Simulation summary

At the DFT-LDA level, tetragonal Ca2AgAlTe4 (I-42m, No. 121) shows an electron effective mass of 0.20 m_0.
According to GW (G₀W₀@PBE), tetragonal NiSi (P4/nmm, No. 129) has a calculated band-gap energy of 0.0 eV. Experimentally, NiSi (Pnma) has a band gap of 0 eV (metallic, no gap).